Calculated properties

formula  symmetry  case  functional  remark  result
rhombohedral Nb2CSe2  R-3m  initialized in the R-3m phase  HSE06+D3(BJ)  -  electronic DOS in a window of about ±0.2 eV centered on the Fermi energy 0.184 states/eV per atom; GH 60.70 GPa; polycrystalline Young's modulus (Hill) 148.7 GPa; relative energy vs. the P-3m1 polymorph 7.81 meV atom⁻¹; isotropic Poisson ratio (VRH) 0.225
Au6InSn  Cmmm  -  optB88-vdW  -  electronic DOS in a window of about ±0.2 eV centered on the Fermi energy 0.364 states/eV per atom
rhombohedral BiRuF6  R-3  -  DFT (r2SCAN)  -  electronic DOS in a window of about ±0.2 eV centered on the Fermi energy 0.923 states/eV per atom; spin polarization near the Fermi level -100 %; max. atomic spin moment ms 0.829 μB
Ta5WV4  P4/mmm  -  PBEsol+SOC  -  electronic DOS in a window of about ±0.2 eV centered on the Fermi energy 1.515 states/eV per atom
MnCoPtNi  Pmmm  -  vdW-DF2  -  electronic DOS in a window of about ±0.2 eV centered on the Fermi energy 1.229 states/eV per atom; spin polarization near the Fermi level 17.66 %; max. atomic spin moment ms 2.918 μB
rhombohedral KSmSe2  R-3m  -  DFT (r2SCAN)  -  electronic DOS in a window of about ±0.2 eV centered on the Fermi energy 1.264 states/eV per atom; average vF 0.462 10⁵ m/s; spin polarization near the Fermi level 99.41 %; max. atomic spin moment ms 5.062 μB
cubic Rh7Cd  Fm-3m  -  hybrid DFT (HSE06)  doubtful: the k-mesh, or the interpolation on it, may be too coarse  electronic DOS in a window of about ±0.2 eV centered on the Fermi energy 0.691 states/eV per atom
cubic TlPdF3  Pm-3m  -  r²SCAN+rVV10  -  electronic DOS in a window of about ±0.2 eV centered on the Fermi energy 0.284 states/eV per atom
hexagonal InGeP  P63mc  (11-20) in-plane biaxial strain of -1.5%  WC  -  electronic DOS in a window of about ±0.2 eV centered on the Fermi energy 0.413 states/eV per atom
tetragonal VMo2  I4/mmm  -  LDA+SOC  -  electronic DOS in a window of about ±0.2 eV centered on the Fermi energy 0.539 states/eV per atom
orthorhombic W2B3  Cmcm  -  LDA+SOC  -  electronic DOS in a window of about ±0.2 eV centered on the Fermi energy 0.389 states/eV per atom
tetragonal Ta5WCo4  P4/mmm  -  DFT-LDA  -  electronic DOS in a window of about ±0.2 eV centered on the Fermi energy 1.089 states/eV per atom